DFT results

Q: What does r2SCAN meta-GGA give for Tl6TeO12 in R-3?
A: The energy above the convex hull is 0.0 meV/atom, the atomisation energy per atom is 3.46 eV per atom, the crystal density is 9.91 g/cm^3 and the energy of formation including the spin-orbit interaction is -0.851 eV per atom.

Q: What does r2SCAN+U give for Ba2TaVO6 in I4/mmm?
A: The energy above the convex hull is 0.0 meV/atom, the crystal density is 7.52 g/cm^3 and the energy of formation including the spin-orbit interaction is -3.225 eV per atom.

Task: estimate the r2SCAN meta-GGA result for Sr5(BO3)3Br in C2221.
Answer: energy above the convex hull 10 meV/atom, atomisation energy per atom 6.06 eV per atom and crystal density 4.28 g/cm^3

Q: What does r2SCAN meta-GGA give for Sr3IrO6 in P2_1/c?
A: The energy above the convex hull is 14 meV/atom, the atomisation energy per atom is 5.25 eV per atom, the crystal density is 6.23 g/cm^3 and the energy of formation including the spin-orbit interaction is -2.300 eV per atom.

Task: estimate the r2SCAN+U result for Ag3Fe(AsO4)2 in C2/m.
Answer: energy above the convex hull 6 meV/atom and crystal density 6.08 g/cm^3

Q: What does r2SCAN+rVV10 give for copper tungsten sulfide in P-42m?
A: The energy above the convex hull is 46 meV/atom, the atomisation energy per atom is 4.65 eV per atom, the crystal density is 4.85 g/cm^3 and the energy of formation including the spin-orbit interaction is -0.504 eV per atom.

Experiment gives Ga2Te3 (F-43m) a cohesive energy of 3.04 eV per atom (heats of formation) and a formation enthalpy of -199 kJ/mol (298 K, calorimetry). Experiment gives Ga2Te3 (sphalerite, F-43m) a density of 5.75 g/cm³.
Q: What does r2SCAN+rVV10 give for digallium tritelluride in I4_1md?
A: The energy above the convex hull is 32 meV/atom, the atomisation energy per atom is 3.06 eV per atom, the crystal density is 5.01 g/cm^3 and the energy of formation including the spin-orbit interaction is -0.343 eV per atom.

Q: What does r2SCAN meta-GGA give for SmBS3 in Pna2_1 (remark: 4f levels left out)?
A: The energy above the convex hull is 0.0 meV/atom and the crystal density is 4.30 g/cm^3.

As measured, AgGaSiSe4 (orthorhombic) has a density of 5.003 g/cm³ (180 K, calculated from X-ray cell).
Task: estimate the r2SCAN+rVV10 result for AgGaSiSe4 in I-4.
Answer: energy above the convex hull 0.0 meV/atom, atomisation energy per atom 3.64 eV per atom and crystal density 5.11 g/cm^3